Crystal	Space group	Case	Method	Remark	Result
Sn2NiAuPd	P3m1	-	optB86b-vdW	-	theoretical band gap 0.00 eV
InMg3Ba2	R-3m	-	SevenNet-0 (machine-learned potential)	without LO-TO splitting	highest zone-center phonon 153 cm-1
Ca2MgS3	P-3m1	-	GGA-PBEsol	without LO-TO splitting	highest zone-center phonon 342 cm-1
Sn7Ge3Pb2	P3m1	-	LAK	doubtful: it includes the strain energy of another functional's geometry	formation energy 0.11 eV/atom
PbTiZrO2	Cmcm	-	optB88-vdW	doubtful: it includes the strain energy of another functional's geometry	formation energy -2.11 eV/atom
Mg4Na2Cs2SbAs3	I4mm	-	r2SCAN+rVV10	doubtful: it includes the strain energy of another functional's geometry	energy of mixing from CsNaMg2Sb2 and CsNaMg2As2 in the P4mm structure -5.886 meV/atom
Fe3N2	I4/mmm	-	HSE	not the ground state	density of states within about 0.4 eV of the Fermi level 0.326 states/eV per atom; largest spin moment on one atom 3.767 μB
HfCuO3	R3c	-	GGA-PBEsol	-	formation energy -2.21 eV/atom
Rh3Zn	P-6m2	-	r²SCAN	-	resistivity times mean free path, ρλ (in the basal plane) 5.492 10⁻¹⁶ Ω m²; resistivity times mean free path, ρλ (along c) 10.45 10⁻¹⁶ Ω m²
ZnSrSb	C2/m	-	HSE	without LO-TO splitting	highest zone-center phonon 180 cm-1
Ga7PSb6	I-4m2	at the lattice parameters of Al7PSb6	HSE	-	theoretical band gap 0.65 eV
Ga2Ru2La	I4/mmm	-	HSE	-	theoretical band gap 0.00 eV